Calculated properties

rVV10 predicts that a phosphorus atom occupying a sulfur lattice site in MoSTe (Pnma, No. 62) (1/8 substitution) (remark: doubtful: the moment doesn't fit the electron count, so bands are partly filled on this k-mesh) has a M_tot per cell of 0.549 Bohr magnetons and a highest spin moment of any atom of 0.107 Bohr magnetons.
MS-B86bl predicts that a neutral native vanadium interstitial in S8TaVW2 (P3m1, No. 156) (36-atom supercell) has a density of states within about 0.4 eV of the Fermi energy of 0.429 states/eV per atom, a spin polarization around the Fermi energy of 2.65 %, a M_tot per cell of 7.585 Bohr magnetons and a highest spin moment of any atom of 2.794 Bohr magnetons.